Calculated properties

Task: estimate the DD-PBE0 result for a single N-for-O substitution in a low-density model of amorphous InGaZnO4 at 4.75 g/cm³ (at an O site originally bonded to Ga at 1.82 Å, In at 2.06 Å, In at 2.11 Å) (remark: a learned potential made the glass; not checked against measurements, and a related check on crystals missed; one site in one model).
Answer: V_O filling energy per ½N2 (charge 0 vacant, -1 occupied, ε_F at the CBM, negative if energy is released) 0.30 eV and V_O filling energy per ½N2 (charge +2 vacant, -1 occupied, ε_F at the CBM, negative if energy is released) -1.30 eV

Task: estimate the transition-state theory on r2SCAN+rVV10 result for the reaction MeSO3H → O3SMe* + H* (by O-H scission, opening one of the surface's Si-O bonds; MeSO3H = methanesulfonic acid) on SiOCH model surface of methylated a-SiO2 (2.8 Si-CH3/nm², 1.4 OH/nm²) (1.45 nm² cell, gas at 10 Pa) (remark: this method missed its lab check on sticking probabilities; one patch of a glass that a learned potential made; the slab may have a lower form; with estimated vibrations).
Answer: log₁₀ of the Arrhenius prefactor for the surface reaction starting from the adsorbed state, in s⁻¹, at 250 °C 12.3 and log10 of the forward rate constant from the adsorbed state (s⁻¹) at 250 °C -2.0